Calculated properties

According to HSE06 ΔSCF, a Si atom (bonded to 2 O at 1.57 to 1.61 Å, 1 H at 1.67 Å and 1 N at 1.68 Å; bonded to the added H; 1.5 Å into the amorphous SiO2 from the interface at the Si face (0001) of 4H-SiC) at an O vacancy with added H (charge +1; 0.8 Å into the amorphous SiO2 from the interface at the Si face (0001) of 4H-SiC) in a stack of nitrided SiO2 on the polar faces of 4H-SiC (remark: atoms' shifts narrowly missed their lab check; one small model of the interface; a lower structure may be missing; the frozen core made Si's shifts 12% too large in test molecules) has a core-level Si 2p binding-energy shift (relative to the same atom without the defect) of 0.95 eV.
According to HSE06, Hf on Si's site near the interface of HfO2 on Si(001) (1.3 Å into the Si from interface 2, the lower (001) face of Si against HfO2, at a site bonded to 4 Si) (remark: one site in one model) has a net spin moment (charge state -2) of 0.00 μB, a length of the Hf atom's shortest bond, to O (charge state -2) of 2.158 Å and an intrinsic atomic orbital (IAO) charge of the Hf atom (charge state -2) of 0.90 e.
According to HSE06 on r2SCAN geometries, an O atom (bonded to 1 In and 3 Zn; 3.58 Å from the defect) at an O vacancy holding one H (charge -1; as H on metal; the missing O was bonded to 1 In, 1 Ga and 2 Zn; nearest metals Ga at 1.5 Å, Zn at 1.9 Å, In at 2.0 Å, Zn at 2.7 Å and Zn at 2.8 Å) in amorphous InGaZnO_x (In/Ga/Zn molar ratio 5/1/6) (remark: such values missed their lab check; a learned potential made the glass; it may ionize in a larger cell; metals trap two of the electrons, and in HSE06 such forms are almost never as stable as charge +1) has a quadrupole coupling C_Q of ¹⁷O of -4.87 MHz.
At the r2SCAN level, the Be-B pair (Be_i–B_Ga) in GaN (charge +2, Cs symmetry, local vibrational mode: the 13th highest of 13, mostly of atoms other than the defect's B and Be, in a phonon gap) (remark: its lab check passed, but had no case like this) shows an isotope shift of the harmonic wavenumber (¹⁰B in place of ¹¹B at the defect's B) of 1.0 cm-1.
According to r2SCAN, interstitial oxygen in amorphous indium gallium zinc oxide (In:Ga:Zn = 3:2:1) (charge -2, as an oxide ion, with O bonded to Zn at 1.98 Å, In at 2.08 Å, In at 2.17 Å) (remark: a learned potential made the glass) has a highest harmonic wavenumber of the defect's atoms, with the host held of 557 cm-1 and a Bader charge of that O of -1.29 e.
According to ωB97M-V/SMD//B3LYP-D4, the third transition state in the aqueous cleavage of the Ge-N bond of GeF3-NHGe(OH)3 (a cluster model of the oxidised surface of a nitride of Ge) by OH⁻ (3 further explicit waters, etchant at 1 mol/L, associative path; at this point: Ge-O forms) has a Ge-N Wiberg bond order (bond to the leaving group) of 0.78, an intrinsic atomic orbital charge on the central Ge of 1.78 e, an intrinsic atomic orbital charge on the leaving N of -1.09 e and a Ge-O Wiberg bond order (forming bond) of 0.10.
At the r2SCAN-D4//ωB97X-D3(BJ) level, the gas-phase dissociative electron attachment e⁻ + Pd(MeCp)(allyl) → Pd(allyl) + MeCp⁻ (remark: not checked against measurements) shows a thermochemical threshold energy at 0 K of 1.67 eV.
At the r2SCAN+rVV10 level, polar orthorhombic (Pca21) HfO2 with Ca on 6.25% of the cation sites and compensating vacancies on 3.12% of the O sites (clamped to the polar phase's (111) plane at 0% biaxial strain, in its own lowest orientation, one quasi-random Hf30Ca2O62 cell) (remark: not checked against measurements) shows a shortest edge of the pseudocubic cell of 5.023 Å, a middle edge of the pseudocubic cell of 5.088 Å and a longest edge of the pseudocubic cell of 5.238 Å.
At the harmonic transition-state theory on rev-vdW-DF2 level, decomposition of surface-bound CN into carbon and N adatoms on Ir(100) (remark: this method missed its lab check on barriers) shows a log10 of the forward rate constant in s⁻¹ (200 °C) of -3.1, a log10 of the forward rate constant in s⁻¹ (300 °C) of -0.3, a log10 of the forward rate constant in s⁻¹ (400 °C) of 1.7 and a log10 of the backward rate constant in s⁻¹ (300 °C, per site at unit coverages) of -1.4.
According to HSE06 on r2SCAN geometries, a Zn atom (bonded to 4 O; 3.21 Å from the defect) at interstitial H (charge -1; as a hydroxyl; nearest metals Zn at 2.3 Å, Zn at 2.5 Å, Zn at 2.5 Å, Zn at 2.6 Å and Zn at 2.9 Å) in amorphous InGaZnO_x (In/Ga/Zn molar ratio 1/1/4) (remark: such values missed their lab check; a learned potential made the glass; metals trap two of the electrons, and in HSE06 such forms are almost never as stable as charge +1; includes a lasting rearrangement of the glass) has a quadrupole coupling C_Q of ⁶⁷Zn of 11.5 MHz.
According to DD-r2SCAN, the Sn-N pair (Sn_Ga–N_O) in β-Ga2O3 [No. 12] (in its lowest form at each charge) (remark: not checked against measurements) has a lowest principal value of the elastic dipole (positive if it expands the crystal) (charge 0) of 9.6 eV, a middle principal value of the elastic dipole (positive if it expands the crystal) (charge 0) of 11.0 eV and a highest principal value of the elastic dipole (positive if it expands the crystal) (charge 0) of 12.1 eV.
At the rev-vdW-DF2 level, the surface reaction SiHCl3(ad) → SiHCl2(ad) + Cl(ad) on the Si termination of tetragonal WSi2(112) in the presence of preadsorbed Si (14.5 atoms per nm²) (1.24 nm² cell) (remark: this method missed its lab check on clean surfaces' barriers; the search may have missed a lower arrangement of the layer; the saddle is mainly another motion than the bond's breaking) shows an energy of the transition state relative to the gas-phase reactant of -0.04 eV.
According to LAK on r2SCAN geometries, an O atom (bonded to 2 Ga and 1 Zn; 2.78 Å from the defect) at an O vacancy holding one H (charge +1; as H on metal; the missing O was bonded to 2 Ga and 1 Zn; nearest metals Ga at 1.7 Å, Zn at 2.0 Å, Ga at 2.5 Å, Zn at 2.9 Å and Ga at 3.1 Å) in amorphous gallium zinc oxide with an atomic Ga:Zn ratio of 2:1 (remark: such values missed their lab check; a learned potential made the glass; includes a lasting rearrangement of the glass) has a quadrupole coupling C_Q of ¹⁷O of 4.87 MHz.
At the PBEsol on HSE06 geometries level, the Si-Mg pair (Si_In–Mg_In) in bixbyite In2O3 [No. 206] (charge +1, spin 1/2, on the In site with 6 O at a mean 2.18 Å and the In site with 6 O at a mean 2.19 Å, about C1 symmetry, nucleus: In with 6 O at 2.13 to 2.23 Å, 4.76 Å from the atom with the most spin) (remark: a lower, rearranged state exists; the isotropic part lacks core polarization) shows an isotropic ¹¹⁵In hyperfine coupling a of -29.3 MHz and an axial ¹¹⁵In hyperfine coupling b (A∥ = a + 2b) of 2.38 MHz.
According to rev-vdW-DF2//r2SCAN+rVV10, the etch step (*Si)SiF3 + Br(g) → *Si• + SiBrF3(g) (Br• breaking the last Si-Si back bond; once the site has reacted with 2 F2) on Si(100)-(2×1):F with one F on each dimer atom (1.18 nm² cell) (remark: not checked against measurements; its electronic state is in doubt; without the halogen atom's spin-orbit coupling) has a reaction energy (from the separated reactants to the adsorbed products, before desorption) of -2.14 eV.
At the LDA on r2SCAN+rVV10 geometries level, (001)-oriented o-Hf0.5Zr0.5O2 (Pca2_1) between two shorted LaNiO3(001) electrodes terminated by LaO planes (8 cation planes thick, ordered alloy, cubic perovskite LaNiO3 strained to fit the film, abrupt single-domain model, polarization counted from cubic fluorite) (remark: the same calculation in r2SCAN+rVV10 missed its lab check; the electrode is strained by up to 6.2%; an electrode reconstructed; includes any change in the interface's bonding) shows a change in the electron barrier on polarization switching (pointing away from the electrode minus toward it) of 0.38 eV.
At the HISS level, an O vacancy with added F near the interface of SiO2 on Si(001) (model 3) (5.6 Å into the amorphous SiO2 from interface 1) (remark: one site in one model; shallow levels aren't counted) shows a stable charge with the Fermi level at the VBM of Si of 1 e and a stable charge with the Fermi level at the CBM of Si of 0.00 e.
At the r2SCAN level, Au_i migration in CuAu-type In0.5Ga0.5As (an ordered alloy, path: the lowest for long-range travel within one plane, charge +1) (remark: a rival form or path lies close; not checked against measurements) shows a migration volume (positive if pressure raises the barrier) of -6.0 Å³, a slope of the migration barrier with tensile biaxial strain in the (001) plane of 50 meV/%, a slope of the migration barrier with tensile strain under uniaxial stress along [100] of the tetragonal cell (minimum over orientations) of -26 meV/% and a slope of the migration barrier with tensile strain under uniaxial stress along [100] of the tetragonal cell (maximum over orientations) of 75 meV/%.
According to HSE06 ΔSCF on r2SCAN+rVV10 geometries, a C atom (in C2H5Zn; bonded to 2 H, C and Zn) of the adsorbed product of the step N-H* + ZnEt2 → N-ZnEt* + C2H6 on AlN(10-10) fully covered with Al-NH2 and N-H groups (one NH2 per top Al, one H per top N) (coverage 1.08 per nm²) (remark: not checked against measurements; the product may have lower forms) has a core-level C 1s binding-energy shift (relative to C bonded to 2 H, C and Zn in gaseous ZnEt2) of -1.44 eV.
At the r2SCAN level, Cd_In substitutional defect at a 30° Shockley partial with In core in InP [No. 216] (Burgers vector 1/6⟨112⟩, line along ⟨110⟩, glide plane (111), core structure: glide set, with its core atoms paired along the line, one defect per 16.7 Å of line) (remark: this method missed its lab check in Si; includes the potential of a charged line, which depends on the cell) shows a binding energy to the dislocation (positive if they attract, Fermi level 65% of the way up the gap, charge +1 at the core and -1 in the bulk) of 0.65 eV and a binding energy to the dislocation (positive if they attract, charge -1) of 0.02 eV.
At the DD-PBE0 on HSE06 geometries level, the La-Hf pair (La_Al–Hf_Al) in α-Al2O3 (charge 0, spin 1/2, about C3 symmetry, nucleus: Al with 6 O at 1.84 to 2.01 Å, 3.57 Å from the atom with the most spin, mean of 3 alike) (remark: the isotropic part lacks core polarization) shows an isotropic ²⁷Al hyperfine coupling a of 2.94 MHz and an axial ²⁷Al hyperfine coupling b (A∥ = a + 2b) of 0.49 MHz.
According to PBEsol on HSE06 geometries, Cu on Ga's site with added H (charge -1; 3.7 Å into the amorphous InGaZnO4 from the interface; nearest its centre are Cu at 1.0 Å, H at 1.0 Å and O at 1.9 Å) in a stack of simulation model 2 of a non-crystalline SiO2 layer over non-crystalline InGaZnO4 (remark: atoms' shifts narrowly missed their lab check; one small model of the interface; includes a wider rearrangement of the stack; a lower structure may be missing) has an initial-state O 1s binding-energy shift caused by the defect (one atom 2.9 Å from the defect's centre) of 0.47 eV, an initial-state O 1s binding-energy shift caused by the defect (one atom 3.0 Å from the defect's centre) of 0.04 eV, an initial-state Ga 2p binding-energy shift caused by the defect (one atom 3.0 Å from the defect's centre, the lower in value of 2 sorts there) of 0.16 eV, an initial-state Ga 2p binding-energy shift caused by the defect (one atom 3.0 Å from the defect's centre, the higher in value of 2 sorts there) of 0.31 eV, an initial-state O 1s binding-energy shift caused by the defect (one atom 3.3 Å from the defect's centre) of -0.10 eV and an initial-state In 3d binding-energy shift caused by the defect (one atom 3.4 Å from the defect's centre) of -0.20 eV.
According to rev-vdW-DF2, the band of the Si-O stretch of O bonded to La and Si (one mode per cell) at the reacting site after the step La-O-H* + HfCl4 → La-O-HfCl3* + HCl (earlier: LaCp3 binds at O-H and loses Cp as CpH, then H2O replaces the grafted group's Cp with OH, releasing CpH (twice)) on α-cristobalite SiO2(101) with 4.9 single silanols per nm² (1.6 nm² cell) (remark: the product may have lower forms) has a mean length of the stretching bonds of 1.600 Å.
According to RPBE//r2SCAN+rVV10, the etch step (*N)2(*NH)Si(NH2) + HF(g) + HF(g) → (*N)2(*NH)SiF + HF(g) + NH3(g) (HF replacing NH2, with a second HF as the proton's relay) on NH2/NH-terminated β-Si3N4(0001) (6.0 and 6.0 nm⁻², respectively) (1.50 nm² cell) (remark: r2SCAN+rVV10 missed its lab check on barriers; a higher saddle may lie on the way; the saddle covers only a later part of the step) has an activation barrier (from the adsorbed state) of 1.33 eV.